First-principles data

Compound  Symmetry  Method  Result
cubic Cs2LaNpO6  Fm-3m, #225  r2SCAN meta-GGA  mean atomic volume 18.0 Å³ per atom
V3Ni  Pm-3n  r2SCAN meta-GGA  net spin moment 0.00 μ_B/atom
rhombohedral RbCrSe2  R-3m, #166  r2SCAN meta-GGA  theoretical density 4.94 g/cm³; ΔE vs. competing phases -28 meV/atom; E_coh 3.41 eV/atom
Cs2PdSe4  Ibam  r2SCAN+rVV10  net spin moment 0.00 μ_B/atom